Calculated properties

According to r2SCAN+rVV10, Zn2SnTe4 [P-42m] (at 300 K) has a cubic forces at classical thermal displacements percent of harmonic of 20, a four phonon percent of heat carrying phonons scattering of 10 and a tunnelling percent of conductivity of 1. At the r2SCAN level, TiPN3 [Amm2] (at 300 K) shows a cubic forces at classical thermal displacements percent of harmonic of 12, a four phonon percent of heat carrying phonons scattering of 12 and a tunnelling percent of conductivity of 2.